We ran r²SCAN molecular dynamics on one impact of a neutral 48 eV Ar atom on (0001) plane of graphite (incident along the normal, on a line that passes 0.70 Å from C at the top and 0.72 Å from C at the top, slab at 0 K) (remark: not checked against measurements; one trajectory, not a mean) and found that its final kinetic energy of the scattered Ar atom is 8.91 eV, its reflected Ar energy as a percentage of its incident energy is 18.6 %, its angle of reflection θr of Ar relative to the normal is 11 deg and its Ar scattering angle on reflection (0 = undeflected) is 169 deg.
We ran r²SCAN molecular dynamics on one impact of a neutral 25 eV Ar atom on Si(100)-(2×1), with one Br on each dimer atom (incident along the normal, on a line that passes 0.93 Å from Br 2.1 Å above the top and 0.70 Å from Si at the top, slab at 0 K) (remark: not checked against measurements; one trajectory, not a mean) and found that its final kinetic energy of the scattered Ar atom is 2.05 eV, its reflected Ar energy as a percentage of its incident energy is 8.2 %, its angle of reflection θr of Ar relative to the normal is 36 deg and its Ar scattering angle on reflection (0 = undeflected) is 144 deg.
We ran PBEsol molecular dynamics on one impact of a neutral 25 eV Ar atom on fluorinated monoclinic HfO2(-111), with 18.3 F per nm² (incident along the normal, aimed at a point 0.1 Å from the highest atom, which is F, on a line that passes 0.08 Å from F 1.8 Å above the top and 0.69 Å from Hf at the top, slab at 0 K) (remark: not checked against measurements; one trajectory, not a mean) and found that its final kinetic energy of the scattered Ar atom is 0.61 eV and its reflected Ar energy as a percentage of its incident energy is 2.5 %.
When one impact of a neutral 15 eV Ar atom on bare Cu(111) (incident along the normal, on a line that passes 0.71 Å from Cu at the top and 1.90 Å from Cu at the top, slab at 0 K) is calculated with r²SCAN molecular dynamics (remark: not checked against measurements; one trajectory, not a mean), the final kinetic energy of the scattered Ar atom is 3.76 eV, the reflected Ar energy as a percentage of its incident energy is 25.1 %, the angle of reflection θr of Ar relative to the normal is 30 deg and the Ar scattering angle on reflection (0 = undeflected) is 150 deg.